First-principles data

W(110), with half a layer of O in threefold hollows (2×1), surface W atom (bonded to H, O and 10 W; 1.1 Å below the adsorbate-free surface's top heavy atom) beside the adsorbed product of the step NH3 → NH2* + H* (NH3 dissociates at a bond to H), coverage 0.88 per nm²
functional: r2SCAN on r2SCAN+rVV10 geometries
remark: the product may have lower forms
Bader charge of W (ground state): 0.57 e
Bader charge of W (with the core hole, counting its charge): 0.01 e

F interstitial in 1:4:1 (In:Ga:Zn) amorphous In-Ga-Zn oxide, at a site where it rests at charge -1 as a fluoride ion, with F bonded to Ga at 1.83 Å, Zn at 2.46 Å, Fermi level at the conduction band minimum, against ½F2
functional: DD-PBE0
remark: a learned potential made the glass; not checked against measurements; one site in one model
formation energy (charge -1): -4.50 eV

zinc-blende ZnSe [F-43m], substitutional F on the Se site (F_{Se}), charge +1, F relaxed off the site
functional: r2SCAN
remark: rough, as a distortion around the defect is nearly unstable
stretching force constant between F and Zn (the 2 nearest Zn among the neighbors of F and of its starting site): 3.1 eV/Å²
stretching force constant between F and Zn (the 3rd to 4th nearest Zn among the neighbors of F and of its starting site): -0.5 eV/Å²

bare (0001)-oriented Ru, band of the antisymmetric C-H stretch of CH3 bonded to three Ru (4 modes per cell) at the reacting site before the step AlMe2* → AlMe* + Me* (earlier: AlMe3 monomer dissociates at its bond to Me), 1.0 nm² cell
functional: PBEsol
remark: such values missed their lab check in r2SCAN+rVV10; one Me had left the Al atom beforehand, which the equation doesn't show; other bonds also changed, which the equation doesn't show
harmonic wavenumber (intensity-weighted mean): 2702 cm-1

Cu [Fm-3m], vacancy–H complex (Va_{Cu}–H_{i})
functional: LAK + defect scattering theory
residual resistivity in the dilute limit: 3.38 μΩ cm per at.%

indium zinc oxide (amorphous, 1 In per 3 Zn), O atom (bonded to 1 In and 3 Zn; 3.40 Å from the defect) at an O vacancy with one H 3.9 Å away (charge -1; as H on metal; the missing O was bonded to 1 In and 3 Zn; the metals nearest to the vacant site are Zn at 1.5 Å, Zn at 1.7 Å, Zn at 1.8 Å, Zn at 2.6 Å and Zn at 2.9 Å)
functional: HSE06 on r2SCAN geometries
remark: such values missed their lab check; a learned potential made the glass; metals trap two of the electrons, and in HSE06 such forms are almost never as stable as charge +1
quadrupole coupling C_Q of ¹⁷O: -2.68 MHz

the aqueous oxidation of the Ga-N bond of GaCl2(H2O)-NH2 (a cluster model of GaN) by Br2, 3 further explicit waters, etchant at 1 mol/L, multistep oxidation
functional: PBE0-D3(BJ)/SMD//B3LYP-D4
remark: this method missed its lab check; the vibrations don't confirm a saddle; includes the metal's uptake of water; the metal may hold too few waters
Gibbs energy of the second transition state relative to the separated reactants (Br-Br breaks, 25 °C): 52.3 kJ/mol
Gibbs energy of the fourth transition state relative to the separated reactants (Ga-N breaks, 25 °C): 40.6 kJ/mol

4H-SiC, P–Cl complex (P_{Si}–Cl_{C}), in its lowest form at each charge
functional: HSE06
remark: not checked against measurements
relaxation volume (charge +1, Fermi level at the valence band top): 11.3 Å³
relaxation volume (charge +1, Fermi level at the conduction band bottom): 11.7 Å³
slope of the formation energy with tensile biaxial strain in the (001) plane (charge +1, Fermi level at the valence band top): -259 meV/%
slope of the formation energy with tensile strain under uniaxial stress along [100] (charge +1, Fermi level at the valence band top, minimum over orientations): -111 meV/%
slope of the formation energy with tensile strain under uniaxial stress along [100] (charge +1, Fermi level at the valence band top, maximum over orientations): -86 meV/%

polar orthorhombic HfO2 [Pca21], Ti–F complex (Ti_{Hf}–F_{O}), charge +2, spin 1/2, on the O site with 3 Hf at a mean 2.10 Å, about C1 symmetry, nucleus: O with 3 Hf at 2.05 to 2.17 Å, 2.78 Å from the atom with the most spin
functional: PBEsol on HSE06 geometries
remark: the electron may be partly the host's own
isotropic ¹⁷O hyperfine coupling a: -3.29 MHz
axial ¹⁷O hyperfine coupling b (A∥ = a + 2b): -7.27 MHz
quadrupole coupling eQVzz/h of ¹⁷O: 0.82 MHz
net spin on the atom (in its Voronoi cell): 0.045 electrons

wurtzite GaN [P63mc], P–Li complex (P_{N}–Li_{Ga}), in its lowest form at each charge
functional: HSE06
remark: not checked against measurements
change in formation energy at a hydrostatic volume change of -1.5% (charge -2, Fermi level at the valence band top): 256 meV
change in formation energy at a hydrostatic volume change of +1.5% (charge -2, Fermi level at the valence band top): -260 meV
change in formation energy at -2% biaxial strain in the (001) plane (charge -2, Fermi level at the valence band top): 399 meV
change in formation energy at +2% biaxial strain in the (001) plane (charge -2, Fermi level at the valence band top): -765 meV
change in formation energy at -1% strain under uniaxial stress along [100] (charge -2, Fermi level at the valence band top): -3 meV
change in formation energy at +1% strain under uniaxial stress along [100] (charge -2, Fermi level at the valence band top): -154 meV

polar orthorhombic (Pca21) HfO2 with Ca on 6.25% of the cation sites and Ta on 12.5% of the cation sites, stress-free, one quasi-random Hf26Ta4Ca2O64 cell
functional: r2SCAN+rVV10
remark: the atoms moved further after the cell was relaxed, which leaves some stress
mean static permittivity (at fixed strain): 22.7
static permittivity along the long axis a (at fixed strain): 20.0
static permittivity along b (at fixed strain): 25.0
static permittivity along the polar axis c (at fixed strain): 23.2

protonolysis reaction MoO2Br2(g) + PH3(g) → MoO2(PH2)Br(g) + HBr(g)
functional: transition-state theory with Eckart tunneling on ωB97M-V//ωB97X-D3(BJ)
remark: this method missed its lab check on rates
log10 of the rate constant in cm³ molecule⁻¹ s⁻¹ (100 °C, high-pressure limit): -30.8
log10 of the rate constant in cm³ molecule⁻¹ s⁻¹ (200 °C, high-pressure limit): -27.0
log10 of the rate constant in cm³ molecule⁻¹ s⁻¹ (300 °C, high-pressure limit): -24.6
log10 of the rate constant in cm³ molecule⁻¹ s⁻¹ (400 °C, high-pressure limit): -22.8

ferroelectric Pca2_1 Hf0.5Zr0.5O2(001) film sandwiched between W(110) electrodes under short-circuit conditions, 8 cation planes thick, ordered alloy, bcc W strained to fit the film, abrupt single-domain model, polarization counted from cubic fluorite, with Sr in place of all the outermost cations and 1 O removed for each outermost cation at its top interface, polarized away from the top interface
functional: PBEsol with a finer k-mesh on r2SCAN+rVV10 geometries
remark: the same calculation in HSE06 missed its lab check
electron barrier (interface that the polarization points away from): 0.85 eV
electron barrier (interface that the polarization points toward): 1.80 eV
hole barrier (interface that the polarization points away from): 3.20 eV
hole barrier (interface that the polarization points toward): 2.25 eV

gallium zinc oxide (amorphous, 2 Ga per 1 Zn), Ga atom (bonded to 4 O; 2.96 Å from the defect) at an O vacancy holding one H (charge +1; as H on metal; the missing O was bonded to 3 Ga; nearest metals Ga at 1.7 Å, Ga at 2.1 Å, Ga at 3.0 Å, Ga at 3.0 Å and Zn at 3.1 Å)
functional: r2SCAN
remark: not checked against measurements; a learned potential made the glass; without the cell's charged background, about 0.2 eV higher per unit of positive charge; with the core hole its sign may differ
initial-state Ga 1s binding-energy shift (relative to its element's mean in the defect-free film): 0.66 eV
initial-state Ga 1s binding-energy shift (relative to the same atom without the defect): 0.04 eV

ordered Hf0.5Zr0.5O2 [Pc], H–Sr complex (H_{i}–Sr_{Hf}), polar orthorhombic phase, Hf and Zr in alternate (001) planes, charge 0, spin 1/2, about C1 symmetry, nucleus: O with 1 O at 2.08 Å, 2 Zr at 2.21 to 2.31 Å and 2 Hf at 2.23 to 2.24 Å, 2.08 Å from the atom with the most spin
functional: r2SCAN on HSE06 geometries
remark: this charge is never the stable one
quadrupole coupling eQVzz/h of ¹⁷O: -5.25 MHz
net spin on the atom (in its Voronoi cell): 0.354 electrons

oxidative addition [Rh(Me-amd)(CO)2] + HF → [RhH(Me-amd)F(CO)2] in the gas phase, Me-amd: N,N'-dimethylacetamidinate
functional: PW6B95-D3(BJ)//ωB97X-D3(BJ)
remark: the same calculation in ωB97M-V missed its lab check on activation energies
activation enthalpy at 298 K (from separated reactants, singlet path): 165.9 kJ/mol